Computed values

- Al(CH3O)I2 adsorbed on Al-terminated Al3Ta(110): rev-vdW-DF2 (remark: this method missed its lab check) E_ad (negative = bound) -3.08 eV, formation energy referenced to solid Al and gas-phase CH4, H2O, HI and H2 -4.51 eV
- Al(CH3)3 adsorbed on Rh(111) precovered with 6.0 Cl per nm², 1.01 nm² cell: RPBE//rev-vdW-DF2 (remark: the same calculation in rev-vdW-DF2 missed its lab check on clean surfaces; the layer rearranges into a higher form than its reference, and a lower one may exist) E_ad (negative = bound) 0.25 eV, adsorption energy relative to that on the clean surface (positive = destabilized) 1.11 eV
- surface-bound HCl on silicon-terminated tetragonal WSi2(112): r²SCAN+rVV10//rev-vdW-DF2 (remark: the same calculation in rev-vdW-DF2 missed its lab check) E_ad (negative = bound) -0.29 eV
- BF3 at the mono-H-terminated Si(111) surface, one H per topmost Si, not dissociated, surface concentration 0.87E14 cm-2: rev-vdW-DF2//r²SCAN+rVV10 (remark: not checked against measurements) energy of adsorption, negative when adsorption is favorable -0.14 eV
- atomic H adsorbed on α-cristobalite SiO2(101) with 4.9 Cl per nm², coverage 0.61 per nm²: r²SCAN+rVV10 (remark: not checked against measurements) energy of adsorption, negative when adsorption is favorable -0.07 eV, binding energy relative to ½ H2 (negative = more stable than ½ H2) 2.27 eV
- BH3 adsorbed on Mo(110) already carrying 7.1 F adatoms per square nanometre, A = 1.12 nm²: rev-vdW-DF2 (remark: this method missed its lab check on clean surfaces; the layer rearranges into a higher form than its reference, and a lower one may exist) E_ad (negative = bound) -2.34 eV, adsorption energy relative to that on the clean surface (positive = destabilized) 0.63 eV
- MoCl5 on non-crystalline Si3N4 with surface densities of 4.3 NH2 and 4.3 NH per nm², not dissociated, surface concentration 0.86E14 cm-2: RPBE-D3//r²SCAN+rVV10 (remark: not checked against measurements; one small patch, and a learned potential made the glass; the surface is metastable, as it has a lower form) energy of adsorption, negative when adsorption is favorable -1.57 eV
- CH3NH2 on the mixed aluminum/cobalt-terminated CoAl (110) surface: r²SCAN+rVV10//rev-vdW-DF2 (remark: the same calculation in rev-vdW-DF2 missed its lab check; the slab's lower magnetic state isn't used) E_ad (negative = bound) -1.29 eV, formation energy referenced to gas-phase CH4, NH3 and H2 -0.14 eV
- Ru(EtCp)2 adsorbed on bare α-MoO3(010), not dissociated, surface concentration 0.77E14 cm-2: rev-vdW-DF2//r²SCAN+rVV10 (remark: not checked against measurements; the gap nearly closes, so it's sensitive to the cell and method) energy of adsorption, negative when adsorption is favorable -1.03 eV
- adsorbed CF4 on bare Co(0001), not dissociated, surface concentration 1.19E14 cm-2: r²SCAN+rVV10 (remark: this method missed its lab check) energy of adsorption, negative when adsorption is favorable -0.22 eV
- acetone adsorbed on amorphous Al2O3 with 7.2 OH per nm², not dissociated, surface concentration 0.90E14 cm-2: ωB97M-V//r²SCAN+rVV10 (remark: not checked against measurements; one small patch, and a learned potential made the glass; the surface is metastable, as it has a lower form) energy of adsorption, negative when adsorption is favorable -1.15 eV
- Ru(CO)4 on the Ru/Si-terminated CsCl-type RuSi(110) surface: optB88-vdW//rev-vdW-DF2 (remark: the same calculation in rev-vdW-DF2 missed its lab check) E_ad (negative = bound) -3.24 eV, formation energy relative to Ru(s), CH4(g), H2O(g) and H2(g) 5.33 eV
- SiH3(NMe2) adsorbed on amorphous InGaZnO4 with 6.9 OH per nm², not dissociated, surface concentration 0.86E14 cm-2: RPBE-D3//r²SCAN+rVV10 (remark: not checked against measurements; partly dissociated, with a bond stretched by over 18%; one small patch, and a learned potential made the glass; the surface is metastable, as it has a lower form) energy of adsorption, negative when adsorption is favorable -1.02 eV
- adsorbed AlH3(N(CH3)3) on Ru(0001): RPBE//rev-vdW-DF2 (remark: the same calculation in rev-vdW-DF2 missed its lab check) E_ad (negative = bound) -3.03 eV, formation energy relative to Al(s), CH4(g), NH3(g) and H2(g) 0.34 eV
- HCl adsorbed on fluorinated anatase TiO2(001), with 4.7 terminal F per nm², not dissociated, surface concentration 0.78E14 cm-2: rev-vdW-DF2//r²SCAN+rVV10 (remark: not checked against measurements; the real surface's reconstruction is left out) energy of adsorption, negative when adsorption is favorable -0.32 eV
- HNMe2 adsorbed on fluorinated monoclinic HfO2(-111), with 18.3 F per nm², not dissociated, surface concentration 0.76E14 cm-2: rev-vdW-DF2//r²SCAN+rVV10 (remark: not checked against measurements; the surface is metastable, as it has a lower form; a bond of the surface opens) energy of adsorption, negative when adsorption is favorable -1.17 eV